At the GGA-PBEsol level, tetragonal Al3NP2 (space group P-4m2) (-1.5% uniaxial strain along [001]) (remark: without LO-TO splitting) shows a maximum zone-center phonon frequency (no LO-TO splitting) of 566 cm^-1.